Simulation summary

Formula & System & Method & Remark & QCC C_Q for In-115 [MHz] & Quadrupole asymmetry parameter η \\
\hline
a-InGaZnO$_4$ obtained at a quenching rate of 270 K ps⁻¹ & In atom (bonded to 5 O; to 6 O without the defect; 2.70 Å from the defect) at interstitial H (charge +1; as a hydroxyl; nearest metals Zn at 2.4 Å, Zn at 2.5 Å, Zn at 2.6 Å, Ga at 2.6 Å and In at 2.6 Å) & r2SCAN & such values missed their lab check, which had only other elements; a learned potential made the glass & -209 & 0.77 \\
In-Ga-Zn oxide (amorphous, 5:1:6 metal atomic ratio) & In atom (bonded to 5 O; to 4 O without the defect; 3.33 Å from the defect) at an O vacancy holding one H (charge -1; as H on metal; the missing O was bonded to 1 In, 1 Ga and 1 Zn; nearest metals Ga at 1.6 Å, In at 2.2 Å, Zn at 2.9 Å, In at 3.3 Å and In at 3.5 Å) & r2SCAN & such values missed their lab check, which had only other elements; a learned potential made the glass; it may ionize in a larger cell; metals trap two of the electrons, and in HSE06 such forms are almost never as stable as charge +1 & -278 & 0.77 \\